Simulation summary

Calculations on a Zn atom (bonded to 4 O; 2.65 Å from the defect) at interstitial H (charge +1; as a hydroxyl; nearest metals Zn at 2.4 Å, Zn at 2.4 Å, Zn at 2.6 Å, Ga at 2.8 Å and Zn at 2.8 Å) in amorphous In-Ga-Zn-O (In:Ga:Zn = 1:3:6) with HSE06 on r²SCAN geometries (remark: such values missed their lab check; a learned potential made the glass; includes a lasting rearrangement of the glass) yield an electric quadrupole interaction constant C_Q(⁶⁷Zn) of -18.8 MHz. Calculations on Os migration by the vacancy mechanism in TaN (P-62m) (on Ta's site, paired with a vacancy of Ta, rich limits set by the pure elements or spontaneous vacancies, ignoring other compounds) with r²SCAN (remark: this method missed its lab check; may not be converged with the cell's size; diffusion in real samples may be far faster) yield an activation energy of diffusion with equilibrium vacancies, Ta-rich of 6.12 eV and an activation energy of diffusion with equilibrium vacancies, N-rich of 3.42 eV. Calculations on a Cl atom (in Cl2Sn; bonded to Sn; one of 2 alike) of the adsorbed product of the step O-H* + O-SnCl3* → (O)2SnCl2* + HCl (earlier: SnCl4 binds at O-H and loses Cl as HCl) on amorphous SiO2 bearing 4.1 OH groups per square nanometer (adsorbed at a surface density of 0.69 × 10¹⁴ per cm²) with HSE06 ΔSCF on r²SCAN+rVV10 geometries (remark: its lab check passed, but had no case like this; one small patch, and a learned potential made the glass; the surface is metastable, as it has a lower form; the product may have lower forms) yield a binding energy Eb of the chlorine 2p3/2 level with respect to the vacuum level of the surface without adsorbates (calibrated to one measured line) of 205.69 eV. Calculations on a surface Si atom (bonded to 3 Si, and to C of the adsorbate; 0.3 Å above the adsorbate-free surface's top heavy atom) beside reacted AlMe2Cl (split into CH3AlCl (on Si) and CH3 (on Si)) on clean Si(111) 2×2, adatom/rest-atom reconstructed (adsorbed at a surface density of 0.65 × 10¹⁴ per cm²) with PBEsol ΔSCF on r²SCAN+rVV10 geometries (remark: its lab check passed, but had no case like this; the real surface's full reconstruction is left out; other products may be lower) yield a binding energy Eb of the silicon 2p3/2 level with respect to the vacuum level of the surface without adsorbates (calibrated to one measured line) of 104.59 eV and a XPS chemical shift of Si 2p3/2 from the substrate component of 0.36 eV. With HSE06, we obtain for Ga interstitial near the amorphous Al2O3/amorphous InGa3Zn2O8 interface (6.8 Å into the amorphous InGa3Zn2O8 from interface 1, bonded to 4 O at charge +3, bonded to 1 In + 3 O at charge +1, Fermi level at the VBM of amorphous InGa3Zn2O8, against α-Ga) (remark: one site in one model; not converged with the cell's size; a hybrid's energy for a metal is a doubtful reference; not checked against measurements) a defect formation energy in charge state +3 of -8.75 eV and a defect formation energy in charge state +1 of -2.81 eV. With rev-vdW-DF2, we obtain for an ordered monolayer of the alkyne C20H38 (R-C≡CH → RCC* + ½ H2, R = octadecyl) on bare Rh(111) surface (molecular coverage 4.02 nm⁻², 1 per periodic cell) a number of gauche defects in the tails of 0 per cell, an average number of bonds to the surface of 5 per molecule and an avg. bond length, adsorbate C to substrate Rh of 2.10 Å. Calculations on Be on Ga's site next to F on O's site in beta-Ga2O3 (C2/m) (charge 0, at a 4-fold site of Ga and a 3-fold site of O, Cs symmetry, local vibrational mode: the highest of 2) with HSE06 at r²SCAN's lattice (remark: its lab check passed, but had no case like this) yield a harmonic vibrational frequency of 917 cm-1. Calculations on Ni on Ga's site in zinc-blende GaSb (F-43m) (net spin 2 μB at charge -1 and 1 μB at charge -2) with DD-r²SCAN (remark: from an extrapolated curve; such barriers missed their lab check, and real ones can be far lower) yield a classical barrier for hole capture at charge state -2 (configuration-coordinate diagram) of 0.85 eV. With r²SCAN + a Boltzmann size-effect model, we obtain for CaAu2 (Imma) ((101) surface orientation, in-plane transport direction orthogonal to [11-1], no grain boundaries, purely diffuse surface scattering) (remark: not checked against measurements; its bulk resistivity comes from a calculation that missed its lab check) an electrical resistivity as a 5 nm thin film at 295 K of 30.7 μΩ-cm, an electrical resistivity as a 10 nm thin film at 295 K of 23.4 μΩ-cm and an electrical resistivity as a 20 nm thin film at 295 K of 19.3 μΩ-cm. Calculations on the (Bi(Ge) + S(Ge)) complex in diamond-cubic germanium (at the measured lattice, charge 0, spin 1/2, about Cs symmetry, nucleus: Bi with 3 Ge at 2.69 to 2.72 Å, part of the defect, 3.58 Å from the atom with the most spin) with HSE06 (remark: this charge is never the stable one; sensitive to the k-mesh; the isotropic part lacks core polarization) yield an isotropic ²⁰⁹Bi hyperfine coupling a of 305 MHz and a b for ²⁰⁹Bi (A∥ = a + 2b) of -8.60 MHz. With optB88-vdW//rev-vdW-DF2, we obtain for the reaction CH2CHCH2O* + O* → CH2CHCHO* + OH* on the Ni(111) surface (remark: the same calculation in rev-vdW-DF2 missed its lab check) an Ea relative to separately adsorbed reactants of 1.27 eV. With r²SCAN, we obtain for an In atom (with a share of the trapped electrons; neighbours O at 2.16, 2.18, 2.23 and 2.39 Å; nearest metal Zn at 2.67 Å; 2.56 Å from the defect) at an O vacancy holding one H (charge -1; as H on metal; the missing O was bonded to 3 In; nearest metals In at 2.1 Å, In at 2.6 Å, In at 2.6 Å, Ga at 2.6 Å and Ga at 3.1 Å) in amorphous In-Ga-Zn-O (In:Ga:Zn = 2:1:3) (remark: such values missed their lab check, which had only other elements; a learned potential made the glass; the structure isn't a minimum in HSE06; it may ionize in a larger cell; metals trap two of the electrons, and in HSE06 such forms are almost never as stable as charge +1) a ¹¹⁵In C_Q of -306 MHz and an electric-field-gradient (EFG) asymmetry η of 0.37.